Y2Co5P2 (space group P4/mmm); DFT (LDA) (remark: doubtful: it includes the strain energy of another functional's geometry); enthalpy of formation -0.66 eV/atom